First-principles data

wurtzite CoO(0001) with 5.7 bridging OH per nm² (a model of cobalt's native oxide) versus amorphous SiO2 with 4.1 OH per nm², initial uptake of (cyclopentadienyl)trimethoxohafnium with no inhibitor, precursor at 10 Pa
functional: transition-state theory on r2SCAN+rVV10 (no better than guessing on published processes)
remark: this method missed its lab check on sticking probabilities; first steps on ideal surfaces, not a film's selectivity; one patch of a glass that a learned potential made; the slab has a lower form; this approach missed its lab check on selectivity
log10 of the uptake rate on oxidised Co over that on SiO2 at 150 °C: 0.0
log10 of the uptake rate on oxidised Co over that on SiO2 at 250 °C: 0.0
log10 of the uptake rate on oxidised Co over that on SiO2 at 350 °C: 0.6